First-principles data

formula & space group & case & method & result \\
\hline
Sc$_2$Hf$_3$N$_4$ & P-3m1, No. 164 & - & BEEF-vdW & atomic volume 12.9 Å³/atom \\
In$_3$Ga$_2$N$_5$ & I-4m2, No. 119 & - & DFT-PBEsol & atomic volume 13.7 Å³/atom \\
Ta3HfV2C6 & P4mm & - & PET-OMat-S (machine-learned potential) & lowest zone-center optical phonon frequency (negative if imaginary) 78.75 cm^-1 \\
Sr$_3$S$_2$Se & P-3m1, No. 164 & - & rMGGAC & calculated minimum direct band gap 3.500 eV \\
Rh$_7$Sn & Fm-3m, No. 225 & - & DFT-HSE06 & calculated E$_g$ 0.00 eV \\
AgCl$_{6}$IrLi$_{2}$ & P$\bar{3}$m1, no. 164 & - & PET-OMat-S (machine-learned potential) & lowest zone-center optical phonon frequency (negative if imaginary) -54.07 cm^-1 \\
Cs$_2$RbGaF$_6$ & Fm-3m, No. 225 & - & DD-RSH-CAM & calculated E$_g$ 12.55 eV \\
Ga4Te3Se3 & P1 & at 6 GPa & DFT-PBEsol & lowest zone-center optical phonon frequency (negative if imaginary) 40.21 cm^-1 \\